Simulation summary

Crystal	Symmetry	System	Functional	Remark	Total energy with respect to the P3m1 structure [meV atom⁻¹]
15R-ZnS	R3m	-	MACE-MPA-0+D3(BJ) (machine-learned potential)	-	1.47
6H-SiC	-	started as P63mc	r2SCAN meta-GGA	-	-0.30
Mg3ZnO4	#166	-	revTPSS	doubtful: it includes the strain energy of another functional's geometry	-104.5
InAlN2	#122	-	r2SCAN meta-GGA	-	-98.13